First-principles data

Task: estimate the transition-state theory on r2SCAN+rVV10 result for the reaction [C4H7O]* + MoCl5 → Cl* + [C4H7O]MoCl4* at a full inhibitor layer of butanal (bound by butanal → C4H7O* + ½ H2; 6.1 per nm²) on clean Co(0001) (cell footprint 1.47 nm², gas pressure set to 10 Pa) (remark: not checked against measurements; a structure isn't fully relaxed; an upper limit; from a constrained structure, not a true saddle; the adsorbed precursor is ionized, so this holds only at about one per cell; the top may be a constrained point on the way into the layer; the true top may be higher; with estimated vibrations).
Answer: log10 of the prefactor of the reaction from the adsorbed state in s⁻¹ (400 °C) 12.1 and log10 of the rate constant of the reaction from the adsorbed state in s⁻¹ (400 °C) -12.7